DFT results

HSE06+D3(BJ) gives an S vacancy with added 2 F near the interface of amorphous SiO2 on monolayer MoS2 (1.5 Å into the monolayer MoS2 from interface 1) (remark: one site in one model; a nearby site is lower; a lower state of another sort isn't counted; the defect moves or rebonds away from this site; includes a wider rearrangement of the stack; this method missed its lab check) a transition level above valence band of monolayer MoS2 (0/-1) of 0.77 eV.
HISS gives a terminal O atom attached to only one Al near the a-Al2O3/monolayer MoS2 heterointerface (depth in a-Al2O3 = 0.3 Å, relative to interface 2) (remark: one site in one model; a metastable level in HSE06; includes a wider rearrangement of the stack; the carrier is trapped on other atoms nearby; not converged with the cell's size; the same calculation in HSE06 missed its lab check) a transition level above valence band of monolayer MoS2 (+1/0) of 1.83 eV.
TASK predicts that Cl on S's site near the interface of amorphous HfO2 on monolayer MoS2 (1.3 Å into the monolayer MoS2 from interface 1) (remark: one site in one model; includes a wider rearrangement of the stack; the same calculation in HSE06 missed its lab check) has a transition level above valence band of monolayer MoS2 (+1/0) of 1.60 eV.
HSE06+D3(BJ) gives a Mo vacancy near the interface of h-BN on monolayer MoS2 (depth 3.1 Å in the MoS2 monolayer from interface 2, 6 S neighbours) (remark: one site in one model; the carrier is trapped on other atoms nearby; not converged with the cell's size; a broken-symmetry spin state; this method missed its lab check) a transition level above valence band of monolayer MoS2 (+1/0) of 0.10 eV, a transition level below conduction band of monolayer MoS2 (+1/0) of 2.02 eV, a transition level above valence band of h-BN (+1/0) of 0.50 eV, a transition level below conduction band of h-BN (+1/0) of 5.02 eV, a transition level above valence band of monolayer MoS2 (0/-1) of 0.93 eV and a transition level below conduction band of monolayer MoS2 (0/-1) of 1.19 eV.